underdense amorphous InGaZnO4 of density 5.24 g/cm³, Zn atom (bonded to 4 O; 3.63 Å from the defect) at an O vacancy holding one H (charge +1; as H on metal; the missing O was bonded to 1 In, 1 Ga and 1 Zn; nearest metals Ga at 1.5 Å, Zn at 2.4 Å, In at 3.3 Å, Zn at 3.4 Å and Zn at 3.4 Å); LAK on r2SCAN geometries (remark: such values missed their lab check; a learned potential made the glass); ⁶⁷Zn quadrupole coupling constant (C_Q): 39.8 MHz